Relaxed structures from a DFT study of an adlayer of acac on Ir(100)

They can include metastable forms and reference structures, such as a clean host or a free molecule. Learned potentials proposed many of the starting structures, and made any amorphous part.

A slab (C30H42Ir125O12), relaxed in rev-vdW-DF2 with the first 75 atoms held:
209
Lattice="13.643 0 0 0 13.643 0 0 0 27.5" pbc="T T F"
Ir 0 0 6
Ir 2.729 0 6
Ir 5.457 0 6
Ir 8.186 0 6
Ir 10.914 0 6
Ir 0 2.729 6
Ir 2.729 2.729 6
Ir 5.457 2.729 6
Ir 8.186 2.729 6
Ir 10.914 2.729 6
Ir 0 5.457 6
Ir 2.729 5.457 6
Ir 5.457 5.457 6
Ir 8.186 5.457 6
Ir 10.914 5.457 6
Ir 0 8.186 6
Ir 2.729 8.186 6
Ir 5.457 8.186 6
Ir 8.186 8.186 6
Ir 10.914 8.186 6
Ir 0 10.914 6
Ir 2.729 10.914 6
Ir 5.457 10.914 6
Ir 8.186 10.914 6
Ir 10.914 10.914 6
Ir 1.364 1.364 7.929
Ir 4.093 1.364 7.929
Ir 6.822 1.364 7.929
Ir 9.55 1.364 7.929
Ir 12.279 1.364 7.929
Ir 1.364 4.093 7.929
Ir 4.093 4.093 7.929
Ir 6.822 4.093 7.929
Ir 9.55 4.093 7.929
Ir 12.279 4.093 7.929
Ir 1.364 6.822 7.929
Ir 4.093 6.822 7.929
Ir 6.822 6.822 7.929
Ir 9.55 6.822 7.929
Ir 12.279 6.822 7.929
Ir 1.364 9.55 7.929
Ir 4.093 9.55 7.929
Ir 6.822 9.55 7.929
Ir 9.55 9.55 7.929
Ir 12.279 9.55 7.929
Ir 1.364 12.279 7.929
Ir 4.093 12.279 7.929
Ir 6.822 12.279 7.929
Ir 9.55 12.279 7.929
Ir 12.279 12.279 7.929
Ir 0 0 9.859
Ir 2.729 0 9.859
Ir 5.457 0 9.859
Ir 8.186 0 9.859
Ir 10.914 0 9.859
Ir 0 2.729 9.859
Ir 2.729 2.729 9.859
Ir 5.457 2.729 9.859
Ir 8.186 2.729 9.859
Ir 10.914 2.729 9.859
Ir 0 5.457 9.859
Ir 2.729 5.457 9.859
Ir 5.457 5.457 9.859
Ir 8.186 5.457 9.859
Ir 10.914 5.457 9.859
Ir 0 8.186 9.859
Ir 2.729 8.186 9.859
Ir 5.457 8.186 9.859
Ir 8.186 8.186 9.859
Ir 10.914 8.186 9.859
Ir 0 10.914 9.859
Ir 2.729 10.914 9.859
Ir 5.457 10.914 9.859
Ir 8.186 10.914 9.859
Ir 10.914 10.914 9.859
Ir 1.336 1.345 11.82
Ir 9.556 1.341 11.799
Ir 4.106 1.396 11.794
Ir 6.79 1.368 11.812
Ir 12.299 1.352 11.835
Ir 1.359 4.075 11.804
Ir 4.064 4.11 11.808
Ir 6.815 4.107 11.785
Ir 9.554 4.114 11.775
Ir 12.306 4.061 11.816
Ir 1.37 6.836 11.803
Ir 4.093 6.826 11.785
Ir 6.85 6.82 11.821
Ir 9.564 6.831 11.799
Ir 12.264 6.783 11.818
Ir 1.359 9.548 11.793
Ir 4.091 9.499 11.845
Ir 12.261 9.544 11.793
Ir 6.835 9.557 11.795
Ir 1.37 12.251 11.801
Ir 4.092 12.276 11.777
Ir 6.82 12.335 11.835
Ir 9.514 12.259 11.836
Ir 12.254 12.285 11.786
Ir 9.549 9.532 11.868
Ir 8.177 2.737 13.578
Ir 5.435 5.478 13.589
Ir 13.621 8.2 13.608
Ir 5.47 10.946 13.586
Ir 2.73 13.641 13.627
Ir 5.414 0.043 13.708
Ir 8.177 0.019 13.693
Ir 10.908 0.043 13.674
Ir 0.004 2.745 13.716
Ir 2.745 2.701 13.663
Ir 10.865 2.749 13.659
Ir 5.472 2.781 13.668
Ir 2.728 5.375 13.664
Ir 10.978 5.421 13.66
Ir 0.022 5.495 13.708
Ir 2.691 8.152 13.709
Ir 8.245 8.168 13.674
Ir 10.917 8.189 13.697
Ir 8.18 10.92 13.704
Ir 10.943 10.941 13.685
Ir 13.631 10.908 13.656
Ir 2.742 10.976 13.658
Ir 13.64 13.6 13.676
Ir 8.107 5.472 13.856
Ir 5.357 8.248 13.865
O 3.148 9.611 15.246
O 9.778 4.864 15.265
O 2.215 6.648 15.253
O 6.933 7.729 15.257
C 9.992 3.449 15.482
C 0.822 6.344 15.502
O 4.719 0.38 15.598
C 3.339 0.454 15.609
C 2.783 1.942 15.644
C 8.593 2.821 15.611
C 5.768 5.649 15.633
C 7.151 6.329 15.567
C 0.084 7.687 15.633
C 4.508 9.287 15.574
C 5.343 10.581 15.618
C 13.169 11.622 15.613
O 13.454 12.975 15.588
C 11.618 11.3 15.661
O 8.164 0.427 15.768
O 0.382 2.333 15.762
O 5.587 3.221 15.783
O 11.308 7.854 15.775
O 7.771 10.666 15.782
O 10.811 13.539 15.786
H 7.975 3.573 16.132
H 5.072 6.352 16.113
H 4.737 11.369 16.106
H 3.532 2.508 16.229
H 0.762 8.366 16.187
H 11.48 10.364 16.218
C 8.326 1.543 16.318
C 1.479 2.104 16.334
C 5.574 4.357 16.327
C 12.417 7.692 16.34
C 6.647 10.603 16.336
C 10.926 12.402 16.318
H 11.889 3.768 16.453
H 1.518 4.591 16.491
H 3.078 12.143 16.478
H 1.324 10.83 16.57
C 10.934 3.268 16.658
C 0.829 5.417 16.704
H 8.927 6.857 16.692
H 1.698 13.227 16.726
C 2.793 13.182 16.688
H 11.14 2.199 16.819
C 7.974 6.332 16.849
H 3.75 7.641 16.751
C 0.255 10.961 16.779
H 13.479 4.999 16.91
C 4.426 8.499 16.874
H 13.467 9.98 17.007
H 8.201 5.315 17.199
H 5.417 8.163 17.206
H 10.489 3.703 17.576
H 1.196 5.955 17.6
H 7.402 6.858 17.636
H 3.989 9.152 17.653
H 0.144 11.599 17.677
H 9.499 11.616 17.657
C 10.415 12.229 17.715
H 3.221 13.465 17.669
C 8.056 1.598 17.796
C 1.407 2.064 17.843
C 5.175 4.403 17.779
H 4.163 4.844 17.84
C 12.356 7.54 17.839
C 6.648 10.749 17.834
H 7.058 2.046 17.935
H 0.656 1.32 18.149
H 12.035 6.512 18.076
H 6.684 11.831 18.056
H 8.045 0.59 18.228
H 1.068 3.045 18.211
H 5.147 3.397 18.215
H 10.175 13.197 18.171
H 2.374 1.823 18.299
H 8.785 2.237 18.316
H 13.329 7.717 18.314
H 11.6 8.223 18.253
H 5.742 10.344 18.297
H 7.542 10.278 18.266
H 11.143 11.682 18.333
H 5.843 5.059 18.357

A slab (C30H42Ir125O12), relaxed in rev-vdW-DF2 with the first 75 atoms held:
209
Lattice="13.643 0 0 0 13.643 0 0 0 27.5" pbc="T T F"
Ir 0 0 6
Ir 2.729 0 6
Ir 5.457 0 6
Ir 8.186 0 6
Ir 10.914 0 6
Ir 0 2.729 6
Ir 2.729 2.729 6
Ir 5.457 2.729 6
Ir 8.186 2.729 6
Ir 10.914 2.729 6
Ir 0 5.457 6
Ir 2.729 5.457 6
Ir 5.457 5.457 6
Ir 8.186 5.457 6
Ir 10.914 5.457 6
Ir 0 8.186 6
Ir 2.729 8.186 6
Ir 5.457 8.186 6
Ir 8.186 8.186 6
Ir 10.914 8.186 6
Ir 0 10.914 6
Ir 2.729 10.914 6
Ir 5.457 10.914 6
Ir 8.186 10.914 6
Ir 10.914 10.914 6
Ir 1.364 1.364 7.929
Ir 4.093 1.364 7.929
Ir 6.822 1.364 7.929
Ir 9.55 1.364 7.929
Ir 12.279 1.364 7.929
Ir 1.364 4.093 7.929
Ir 4.093 4.093 7.929
Ir 6.822 4.093 7.929
Ir 9.55 4.093 7.929
Ir 12.279 4.093 7.929
Ir 1.364 6.822 7.929
Ir 4.093 6.822 7.929
Ir 6.822 6.822 7.929
Ir 9.55 6.822 7.929
Ir 12.279 6.822 7.929
Ir 1.364 9.55 7.929
Ir 4.093 9.55 7.929
Ir 6.822 9.55 7.929
Ir 9.55 9.55 7.929
Ir 12.279 9.55 7.929
Ir 1.364 12.279 7.929
Ir 4.093 12.279 7.929
Ir 6.822 12.279 7.929
Ir 9.55 12.279 7.929
Ir 12.279 12.279 7.929
Ir 0 0 9.859
Ir 2.729 0 9.859
Ir 5.457 0 9.859
Ir 8.186 0 9.859
Ir 10.914 0 9.859
Ir 0 2.729 9.859
Ir 2.729 2.729 9.859
Ir 5.457 2.729 9.859
Ir 8.186 2.729 9.859
Ir 10.914 2.729 9.859
Ir 0 5.457 9.859
Ir 2.729 5.457 9.859
Ir 5.457 5.457 9.859
Ir 8.186 5.457 9.859
Ir 10.914 5.457 9.859
Ir 0 8.186 9.859
Ir 2.729 8.186 9.859
Ir 5.457 8.186 9.859
Ir 8.186 8.186 9.859
Ir 10.914 8.186 9.859
Ir 0 10.914 9.859
Ir 2.729 10.914 9.859
Ir 5.457 10.914 9.859
Ir 8.186 10.914 9.859
Ir 10.914 10.914 9.859
Ir 1.346 1.346 11.81
Ir 9.571 1.339 11.806
Ir 4.089 1.38 11.77
Ir 6.82 1.367 11.778
Ir 12.294 1.351 11.832
Ir 1.343 4.1 11.781
Ir 4.076 4.122 11.813
Ir 6.791 4.089 11.828
Ir 9.539 4.113 11.781
Ir 12.293 4.072 11.805
Ir 1.372 6.845 11.797
Ir 4.113 6.817 11.814
Ir 6.836 6.795 11.85
Ir 9.552 6.829 11.793
Ir 12.259 6.79 11.815
Ir 4.085 9.501 11.838
Ir 6.831 9.55 11.793
Ir 1.345 9.574 11.808
Ir 12.264 9.554 11.8
Ir 1.385 12.269 11.808
Ir 4.094 12.283 11.771
Ir 6.834 12.319 11.814
Ir 9.529 12.259 11.832
Ir 12.275 12.279 11.796
Ir 9.568 9.541 11.863
Ir 8.161 2.721 13.586
Ir 2.701 2.757 13.597
Ir 13.621 8.209 13.598
Ir 5.463 10.945 13.579
Ir 5.464 13.597 13.646
Ir 0.041 0.003 13.662
Ir 2.791 0.046 13.691
Ir 8.175 0.018 13.679
Ir 10.935 0.033 13.676
Ir 5.421 2.747 13.664
Ir 10.858 2.753 13.654
Ir 13.632 2.763 13.688
Ir 2.711 5.396 13.66
Ir 5.435 5.413 13.694
Ir 10.965 5.425 13.661
Ir 0.006 5.507 13.706
Ir 2.693 8.146 13.696
Ir 8.269 8.167 13.656
Ir 10.92 8.186 13.692
Ir 0.074 10.928 13.724
Ir 8.174 10.919 13.686
Ir 2.756 11.007 13.663
Ir 5.352 8.243 13.84
Ir 10.867 10.944 13.759
Ir 8.097 5.48 13.888
O 4.97 1.289 15.206
O 6.968 7.829 15.223
O 3.124 9.59 15.212
O 9.751 4.865 15.261
O 2.169 6.628 15.276
C 3.589 0.943 15.493
C 9.996 3.458 15.488
C 0.768 6.375 15.507
C 12.346 11.103 15.529
C 2.768 2.229 15.61
C 8.65 2.754 15.607
C 7.194 6.448 15.608
C 0.072 7.749 15.631
C 4.475 9.254 15.558
C 5.304 10.543 15.605
O 0.084 13.131 15.619
O 11.037 13.183 15.623
O 0.352 2.372 15.73
O 7.721 10.606 15.723
C 0.022 11.783 15.693
C 11.059 11.836 15.722
O 8.277 0.361 15.756
C 5.836 5.813 15.764
O 11.295 7.842 15.767
H 5.077 6.581 15.931
H 12.326 10.129 16.019
H 7.939 3.43 16.13
H 4.671 11.287 16.125
H 3.376 2.962 16.173
H 0.777 8.401 16.181
C 8.508 1.46 16.318
C 1.446 2.167 16.303
C 12.412 7.784 16.341
C 6.614 10.548 16.305
H 11.916 3.835 16.378
C 10.988 3.306 16.625
H 1.243 4.559 16.55
H 9.031 7.027 16.606
H 1.964 11.419 16.556
H 4.341 12.896 16.586
C 3.638 0.079 16.738
C 0.681 5.481 16.73
H 11.239 2.245 16.781
C 5.603 4.759 16.78
H 3.454 5.119 16.77
C 8.092 6.505 16.835
H 3.671 7.659 16.782
C 0.909 11.232 16.79
C 4.362 8.508 16.881
H 0.781 10.152 16.923
H 10.107 10.258 16.878
C 10.262 11.345 16.912
H 9.29 11.847 16.935
H 13.283 5.216 16.959
H 2.651 13.314 16.982
O 6.434 3.942 17.185
H 8.322 5.502 17.211
H 5.338 8.162 17.246
C 4.255 4.845 17.47
H 4.01 0.678 17.589
H 10.569 3.731 17.558
H 1.126 5.991 17.606
H 7.555 7.06 17.628
H 3.929 9.201 17.626
H 0.65 11.74 17.738
C 8.453 1.458 17.816
C 1.35 1.954 17.791
C 12.366 7.811 17.848
C 6.662 10.673 17.805
H 10.821 11.611 17.83
H 0.959 0.939 17.967
H 4.035 3.908 17.997
H 6.752 11.748 18.044
H 7.486 1.9 18.109
H 8.532 0.434 18.203
H 9.237 2.094 18.248
H 0.621 2.662 18.212
H 4.318 5.651 18.223
H 11.679 7.029 18.206
H 11.954 8.779 18.178
H 7.551 10.166 18.202
H 2.316 2.06 18.297
H 13.355 7.672 18.298
H 5.755 10.296 18.289

A slab (C30H42Ir125O12), relaxed in rev-vdW-DF2 with the first 75 atoms held:
209
Lattice="13.643 0 0 0 13.643 0 0 0 27.5" pbc="T T F"
Ir 0 0 6
Ir 2.729 0 6
Ir 5.457 0 6
Ir 8.186 0 6
Ir 10.914 0 6
Ir 0 2.729 6
Ir 2.729 2.729 6
Ir 5.457 2.729 6
Ir 8.186 2.729 6
Ir 10.914 2.729 6
Ir 0 5.457 6
Ir 2.729 5.457 6
Ir 5.457 5.457 6
Ir 8.186 5.457 6
Ir 10.914 5.457 6
Ir 0 8.186 6
Ir 2.729 8.186 6
Ir 5.457 8.186 6
Ir 8.186 8.186 6
Ir 10.914 8.186 6
Ir 0 10.914 6
Ir 2.729 10.914 6
Ir 5.457 10.914 6
Ir 8.186 10.914 6
Ir 10.914 10.914 6
Ir 1.364 1.364 7.929
Ir 4.093 1.364 7.929
Ir 6.822 1.364 7.929
Ir 9.55 1.364 7.929
Ir 12.279 1.364 7.929
Ir 1.364 4.093 7.929
Ir 4.093 4.093 7.929
Ir 6.822 4.093 7.929
Ir 9.55 4.093 7.929
Ir 12.279 4.093 7.929
Ir 1.364 6.822 7.929
Ir 4.093 6.822 7.929
Ir 6.822 6.822 7.929
Ir 9.55 6.822 7.929
Ir 12.279 6.822 7.929
Ir 1.364 9.55 7.929
Ir 4.093 9.55 7.929
Ir 6.822 9.55 7.929
Ir 9.55 9.55 7.929
Ir 12.279 9.55 7.929
Ir 1.364 12.279 7.929
Ir 4.093 12.279 7.929
Ir 6.822 12.279 7.929
Ir 9.55 12.279 7.929
Ir 12.279 12.279 7.929
Ir 0 0 9.859
Ir 2.729 0 9.859
Ir 5.457 0 9.859
Ir 8.186 0 9.859
Ir 10.914 0 9.859
Ir 0 2.729 9.859
Ir 2.729 2.729 9.859
Ir 5.457 2.729 9.859
Ir 8.186 2.729 9.859
Ir 10.914 2.729 9.859
Ir 0 5.457 9.859
Ir 2.729 5.457 9.859
Ir 5.457 5.457 9.859
Ir 8.186 5.457 9.859
Ir 10.914 5.457 9.859
Ir 0 8.186 9.859
Ir 2.729 8.186 9.859
Ir 5.457 8.186 9.859
Ir 8.186 8.186 9.859
Ir 10.914 8.186 9.859
Ir 0 10.914 9.859
Ir 2.729 10.914 9.859
Ir 5.457 10.914 9.859
Ir 8.186 10.914 9.859
Ir 10.914 10.914 9.859
Ir 1.345 1.347 11.815
Ir 9.566 1.337 11.803
Ir 12.297 1.344 11.839
Ir 4.11 1.399 11.792
Ir 6.8 1.368 11.806
Ir 1.357 4.078 11.8
Ir 4.067 4.114 11.806
Ir 6.819 4.107 11.787
Ir 9.556 4.11 11.775
Ir 12.308 4.061 11.814
Ir 1.37 6.838 11.797
Ir 4.093 6.827 11.784
Ir 6.848 6.82 11.819
Ir 9.56 6.83 11.792
Ir 12.263 6.781 11.816
Ir 4.085 9.501 11.841
Ir 12.257 9.544 11.8
Ir 1.34 9.561 11.803
Ir 6.83 9.557 11.793
Ir 1.37 12.257 11.805
Ir 4.092 12.283 11.777
Ir 6.818 12.336 11.834
Ir 9.518 12.259 11.829
Ir 12.265 12.271 11.796
Ir 9.559 9.534 11.869
Ir 2.741 0.008 13.645
Ir 8.184 2.733 13.586
Ir 5.436 5.479 13.592
Ir 13.615 8.195 13.602
Ir 5.457 10.946 13.581
Ir 5.428 0.048 13.7
Ir 8.177 0.022 13.69
Ir 10.928 0.032 13.676
Ir 0.007 2.744 13.709
Ir 2.748 2.712 13.654
Ir 10.87 2.747 13.655
Ir 5.477 2.784 13.663
Ir 2.728 5.381 13.661
Ir 10.977 5.419 13.657
Ir 0.022 5.495 13.706
Ir 2.686 8.146 13.701
Ir 8.245 8.161 13.668
Ir 10.912 8.18 13.695
Ir 0.057 10.902 13.717
Ir 8.158 10.925 13.685
Ir 2.744 10.986 13.656
Ir 0.024 13.624 13.677
Ir 10.828 10.936 13.756
Ir 8.11 5.468 13.854
Ir 5.352 8.242 13.855
O 6.933 7.731 15.25
O 3.129 9.592 15.229
O 9.79 4.864 15.27
O 2.204 6.654 15.251
C 10.021 3.453 15.483
C 0.81 6.357 15.5
C 12.237 11.046 15.471
C 3.389 0.537 15.612
O 4.772 0.485 15.568
C 2.801 2.01 15.645
C 8.639 2.796 15.615
C 5.789 5.638 15.635
C 7.161 6.335 15.565
C 0.072 7.705 15.632
C 4.485 9.267 15.561
C 5.307 10.564 15.61
O 0.024 13.033 15.633
O 11.006 13.174 15.627
O 7.723 10.581 15.727
C 13.576 11.689 15.698
C 10.989 11.834 15.722
O 8.299 0.392 15.761
O 0.394 2.367 15.755
O 5.628 3.214 15.773
O 11.292 7.8 15.765
H 12.184 10.069 15.951
H 5.083 6.323 16.127
H 4.7 11.34 16.114
H 3.533 2.598 16.23
H 8.004 3.516 16.163
H 0.753 8.38 16.186
C 8.463 1.501 16.322
C 1.491 2.154 16.332
C 5.641 4.34 16.331
C 12.407 7.699 16.338
C 6.615 10.555 16.309
H 11.934 3.767 16.42
H 1.492 4.61 16.509
C 10.982 3.271 16.643
H 1.748 10.932 16.649
H 3.253 12.276 16.6
C 0.812 5.445 16.712
H 8.944 6.881 16.669
H 3.732 7.614 16.733
H 11.191 2.201 16.802
C 7.997 6.349 16.839
C 2.933 13.311 16.762
H 13.457 5.041 16.928
C 4.404 8.476 16.859
H 10.044 10.275 16.908
C 0.684 11.068 16.867
C 10.216 11.359 16.934
H 1.845 13.327 16.864
H 9.254 11.879 16.984
H 0.267 10.088 17.124
H 8.237 5.335 17.188
H 5.396 8.143 17.192
H 10.556 3.706 17.569
H 1.186 5.992 17.599
H 7.429 6.874 17.63
H 3.965 9.125 17.64
H 3.407 0.025 17.696
H 0.573 11.726 17.746
C 8.319 1.499 17.819
C 1.408 2.124 17.841
C 5.333 4.36 17.806
C 12.35 7.605 17.842
C 6.657 10.693 17.807
H 10.808 11.617 17.833
H 4.299 4.729 17.931
H 7.239 1.52 18.049
H 6.715 11.773 18.033
H 0.691 1.348 18.146
H 11.955 6.614 18.121
H 8.738 0.573 18.236
H 1.016 3.089 18.197
H 5.402 3.351 18.233
H 11.648 8.357 18.233
H 7.556 10.212 18.214
H 2.38 1.933 18.309
H 8.79 2.374 18.283
H 5.989 5.058 18.346
H 13.335 7.735 18.304
H 5.755 10.299 18.289

A slab (C30H42Ir125O12), relaxed in rev-vdW-DF2 with the first 75 atoms held:
209
Lattice="13.643 0 0 0 13.643 0 0 0 27.5" pbc="T T F"
Ir 0 0 6
Ir 2.729 0 6
Ir 5.457 0 6
Ir 8.186 0 6
Ir 10.914 0 6
Ir 0 2.729 6
Ir 2.729 2.729 6
Ir 5.457 2.729 6
Ir 8.186 2.729 6
Ir 10.914 2.729 6
Ir 0 5.457 6
Ir 2.729 5.457 6
Ir 5.457 5.457 6
Ir 8.186 5.457 6
Ir 10.914 5.457 6
Ir 0 8.186 6
Ir 2.729 8.186 6
Ir 5.457 8.186 6
Ir 8.186 8.186 6
Ir 10.914 8.186 6
Ir 0 10.914 6
Ir 2.729 10.914 6
Ir 5.457 10.914 6
Ir 8.186 10.914 6
Ir 10.914 10.914 6
Ir 1.364 1.364 7.929
Ir 4.093 1.364 7.929
Ir 6.822 1.364 7.929
Ir 9.55 1.364 7.929
Ir 12.279 1.364 7.929
Ir 1.364 4.093 7.929
Ir 4.093 4.093 7.929
Ir 6.822 4.093 7.929
Ir 9.55 4.093 7.929
Ir 12.279 4.093 7.929
Ir 1.364 6.822 7.929
Ir 4.093 6.822 7.929
Ir 6.822 6.822 7.929
Ir 9.55 6.822 7.929
Ir 12.279 6.822 7.929
Ir 1.364 9.55 7.929
Ir 4.093 9.55 7.929
Ir 6.822 9.55 7.929
Ir 9.55 9.55 7.929
Ir 12.279 9.55 7.929
Ir 1.364 12.279 7.929
Ir 4.093 12.279 7.929
Ir 6.822 12.279 7.929
Ir 9.55 12.279 7.929
Ir 12.279 12.279 7.929
Ir 0 0 9.859
Ir 2.729 0 9.859
Ir 5.457 0 9.859
Ir 8.186 0 9.859
Ir 10.914 0 9.859
Ir 0 2.729 9.859
Ir 2.729 2.729 9.859
Ir 5.457 2.729 9.859
Ir 8.186 2.729 9.859
Ir 10.914 2.729 9.859
Ir 0 5.457 9.859
Ir 2.729 5.457 9.859
Ir 5.457 5.457 9.859
Ir 8.186 5.457 9.859
Ir 10.914 5.457 9.859
Ir 0 8.186 9.859
Ir 2.729 8.186 9.859
Ir 5.457 8.186 9.859
Ir 8.186 8.186 9.859
Ir 10.914 8.186 9.859
Ir 0 10.914 9.859
Ir 2.729 10.914 9.859
Ir 5.457 10.914 9.859
Ir 8.186 10.914 9.859
Ir 10.914 10.914 9.859
Ir 1.345 1.346 11.81
Ir 9.572 1.338 11.806
Ir 4.089 1.38 11.77
Ir 6.819 1.366 11.777
Ir 12.294 1.351 11.832
Ir 1.343 4.1 11.781
Ir 4.077 4.121 11.813
Ir 6.791 4.089 11.828
Ir 9.54 4.114 11.781
Ir 12.294 4.073 11.806
Ir 1.372 6.845 11.797
Ir 4.114 6.816 11.815
Ir 6.836 6.795 11.85
Ir 9.552 6.83 11.793
Ir 12.26 6.791 11.815
Ir 4.085 9.501 11.838
Ir 6.831 9.55 11.793
Ir 1.345 9.574 11.808
Ir 12.264 9.555 11.8
Ir 1.385 12.269 11.808
Ir 4.094 12.282 11.771
Ir 6.832 12.317 11.813
Ir 9.528 12.26 11.833
Ir 12.274 12.279 11.796
Ir 9.569 9.542 11.863
Ir 8.164 2.718 13.583
Ir 2.701 2.757 13.597
Ir 13.621 8.209 13.598
Ir 5.463 10.944 13.58
Ir 5.462 13.596 13.646
Ir 0.04 0.003 13.662
Ir 2.789 0.045 13.69
Ir 8.174 0.018 13.679
Ir 10.934 0.034 13.677
Ir 5.421 2.746 13.664
Ir 10.86 2.756 13.654
Ir 13.632 2.763 13.689
Ir 2.712 5.394 13.661
Ir 5.437 5.413 13.696
Ir 10.966 5.427 13.66
Ir 0.008 5.507 13.708
Ir 2.693 8.146 13.696
Ir 8.269 8.168 13.655
Ir 10.921 8.187 13.692
Ir 0.073 10.928 13.724
Ir 8.174 10.919 13.686
Ir 2.756 11.007 13.664
Ir 5.351 8.24 13.839
Ir 10.867 10.945 13.76
Ir 8.099 5.48 13.888
O 4.969 1.288 15.205
O 6.967 7.831 15.221
O 3.124 9.588 15.213
O 9.747 4.87 15.261
O 2.173 6.63 15.274
C 3.588 0.941 15.493
C 10.004 3.467 15.49
C 0.772 6.375 15.508
C 12.342 11.104 15.53
C 2.766 2.227 15.609
C 8.672 2.74 15.596
C 7.202 6.452 15.607
C 0.075 7.748 15.63
C 4.474 9.249 15.558
C 5.306 10.537 15.605
O 0.082 13.132 15.62
O 11.032 13.184 15.626
O 0.35 2.373 15.731
O 7.723 10.602 15.722
C 0.019 11.783 15.693
C 11.055 11.837 15.723
O 8.251 0.362 15.759
C 5.849 5.806 15.766
O 11.298 7.843 15.768
H 5.084 6.565 15.942
H 12.322 10.13 16.02
H 7.938 3.399 16.118
H 4.676 11.281 16.129
H 3.373 2.96 16.172
H 0.78 8.401 16.181
C 8.552 1.449 16.312
C 1.445 2.165 16.303
C 12.415 7.784 16.341
C 6.617 10.537 16.305
H 11.901 3.903 16.393
C 10.999 3.326 16.627
H 1.255 4.563 16.553
H 9.035 7.048 16.6
H 1.961 11.416 16.555
H 4.34 12.893 16.582
C 3.637 0.075 16.736
C 0.693 5.484 16.734
H 11.3 2.275 16.75
C 5.638 4.744 16.778
H 3.485 5.081 16.785
C 8.102 6.517 16.832
H 3.672 7.65 16.777
C 0.906 11.232 16.79
C 4.361 8.499 16.879
H 0.775 10.153 16.925
H 10.102 10.257 16.878
C 10.259 11.344 16.915
H 9.288 11.848 16.942
H 13.297 5.218 16.97
H 2.651 13.311 16.98
O 6.484 3.939 17.176
H 8.343 5.517 17.208
H 5.338 8.155 17.244
C 4.294 4.808 17.477
H 4.01 0.674 17.587
H 10.56 3.701 17.572
H 1.141 5.997 17.606
H 7.561 7.068 17.626
H 3.925 9.189 17.625
H 0.649 11.743 17.737
C 8.673 1.411 17.808
C 1.349 1.951 17.791
C 12.369 7.808 17.848
C 6.669 10.644 17.806
H 10.821 11.605 17.832
H 0.965 0.933 17.966
H 4.087 3.864 17.996
H 9.695 1.085 18.065
H 6.792 11.713 18.057
H 7.97 0.671 18.216
H 0.617 2.654 18.213
H 4.353 5.608 18.237
H 11.692 7.016 18.205
H 11.944 8.769 18.18
H 7.544 10.107 18.196
H 2.315 2.061 18.297
H 8.484 2.394 18.253
H 13.36 7.681 18.298
H 5.752 10.287 18.287
